## Ga$_{2}$In$_{2}$As$_{3}$Sb in P3m1, #156, under biaxial strain of +0.5% in the (0001) plane
DFT (PBEsol) results
mean atomic volume: 27 A^3/atom

## KNa$_{2}$PS$_{4}$ in I$\bar{4}$2m, #121, in the Na$_{2}$TlPS$_{4}$ lattice
DD-r²SCANH results
theoretical E$_{g}$^dir: 4.961 eV

## cesium molybdenum fluoride (Cs$_{2}$MoF$_{5}$) in P4/mmm, #123
DFT (r2SCAN) results
remark: not the ground state
formation energy: -2.9 eV/atom

## Ga$_{7}$P$_{2}$N$_{2}$Sb$_{3}$ in R3m, #160
SevenNet-l3i5 (machine-learned potential) results
mean atomic volume: 21 A^3/atom

## TlSbCl$_{6}$ in C2/m, #12
DFT (r2SCAN) results
formation energy: -1.0 eV/atom

## Ca$_{3}$SeTe$_{2}$ in P$\bar{3}$m1, #164
DFT (PBEsol) results
Debye temperature from elastic constants: 273.6 K

## ZrTa2TiSi2 in Cm
MACE-MPA-0 (machine-learned potential) results
remark: without LO-TO splitting
highest-frequency Γ mode without LO–TO splitting: 312 cm⁻¹

## Ir₂BiSbP₂ in P2₁
DFT (PBEsol) results
remark: doubtful
static ε$_{r}$: 34

## Ba2AgO2I in R-3m
DFT (PBEsol) results
remark: doubtful
hole effective mass m$_{h}$* harmonically averaged over directions: 2.385 m_e

## LaPt3Al2 in P6/mmm
DFT (LDA) results
average DOS within approximately ±0.2 eV of the Fermi level: 0.325 states/eV per atom

## RbF2 in I4/mmm, +3% uniaxial strain along [100], other dimensions held
hybrid DFT (HSE06) results
theoretical band gap: 0.0 eV

## Zn$_{2}$AsN$_{3}$ in Cmc2$_{1}$, #36
M08-HX results
theoretical band gap: 6.2 eV

## calcium barium telluride (Ca$_{2}$BaTe$_{3}$) in P$\bar{3}$m1, #164
DFT (LDA) results
electron effective mass m*: 0.32 m_e

## Sn$_{2}$Pb$_{2}$Se$_{3}$Te in Cm, #8
DFT (LDA) results
remark: doubtful: it includes the strain energy of another functional's geometry
formation energy: -0.4 eV/atom

## intermetallic ScZrV$_{2}$Bi$_{2}$ in I4mm, #107
DFT (LDA) results
mean atomic volume: 20 A^3/atom

## Li2TiN2 in P-3m1, -1.2% uniaxial strain along [1-100]
DD-RSH-CAM results
theoretical band gap: 2.1 eV

## PdTaGeSi in Pmn2$_{1}$, #31
optPBE-vdW results
formation energy: -0.2 eV/atom

## GaAl2N2P in P3m1
DFT (r2SCAN) results
remark: doubtful
intraband plasma frequency ω$_{p}$ (isotropic average): 1.567 eV
free-carrier plasma energy in the c direction: 1.147 eV
ρ$_{0}$ × λ (∥ c): 243.4 10⁻¹⁶ Ω m²

## Al$_{2}$InBN$_{4}$ in P$\bar{4}$2m, #111, under biaxial strain of +3% in the (001) plane
MS2 results
E$_{strain}$: 17.77 meV per atom
mean biaxial stress (tension positive): 9.072 GPa

## Y$_{4}$GeO$_{8}$ in C2/m, #12
r²SCAN+rVV10 results
mean atomic volume: 14 A^3/atom

## GaB$_{3}$Sb$_{2}$As$_{2}$ in Cm, #8, uniaxial strain ∥ [010]: +2%
PET-OMAD-S (machine-learned potential) results
lowest optical-branch frequency at the BZ center (negative for an imaginary mode): 66.99 cm⁻¹

## calcium aluminum arsenide (CaAl$_{2}$As$_{2}$) in R$\bar{3}$m, #166
DFT (PBEsol) results
isotropic shear modulus μ (Hill approximation): 39.90 GPa
polycrystalline Young's modulus (Hill): 98.49 GPa
C$_{11}$: 125.6 GPa
C$_{12}$: 29.63 GPa
C$_{13}$: 34.32 GPa
C$_{33}$: 108.9 GPa

## tin silicide (Sn$_{3}$Si$_{4}$) in R$\bar{3}$m, #166
hybrid DFT (HSE06) results
remark: doubtful
theoretical band gap: 0.2 eV

## strontium titanium nickel arsenide (SrTiNiAs$_{2}$) in I$\bar{4}$m2, #119
hybrid DFT (HSE06) results
lowest optical-branch frequency at the BZ center (negative for an imaginary mode): 86.01 cm⁻¹

## beta′-AlTiNi$_{2}$
hybrid DFT (HSE06) results
formation energy: -0.6 eV/atom

## MoNb$_{3}$CN$_{2}$ in Immm, #71
hybrid DFT (HSE06) results
average DOS within approximately ±0.2 eV of the Fermi level: 0.302 states/eV per atom

## SrAlZn2Ga in Imm2
PET-OMAD-S (machine-learned potential) results
isotropic shear modulus μ (Hill approximation): 35.60 GPa
polycrystalline Young's modulus (Hill): 88.29 GPa
isotropic Poisson ratio (VRH): 0.240
longitudinal wave speed c$_{L}$ in a polycrystal: 4.429 km s⁻¹
polycrystalline transverse sound velocity: 2.590 km s⁻¹
Debye temperature from elastic constants: 316.5 K

## aluminum indium arsenide (AlIn$_{2}$As$_{3}$) in P6$_{3}$22, #182
DFT (r2SCAN) results
average DOS within approximately ±0.4 eV of the Fermi level: 0.355 states/eV per atom
maximum zone-centre vibrational frequency of the computational cell: 203.1 cm⁻¹
mixing energy relative to AlAs and InAs in the P63/mmc structure: 61.87 meV per atom

## Mg3NSb in Pm-3m, -0.8% biaxial strain in the (001) plane
SevenNet-0 (machine-learned potential) results
mean atomic volume: 17 A^3/atom

## intermetallic MnPd in P4/mmm, #123
OFR2 results
average DOS within approximately ±0.4 eV of the Fermi level: 0.418 states/eV per atom
maximum spin magnetic moment on a single atom: 3.863 μB
experiment: MnPd (CuAuI type, P4/mmm): ordered moment 4.4 μB (for Mn, 298 K, neutron diffraction)

## AgKH$_{2}$F$_{4}$ in I422, #97
AFQMC results
cohesive energy per atom: 3.395 eV/atom

## tungsten tantalum nitride (W$_{3}$TaN$_{4}$) in Pm, #6
PET-MAD-S 1.6 (machine-learned potential) results
lowest optical-branch frequency at the BZ center (negative for an imaginary mode): 78.13 cm⁻¹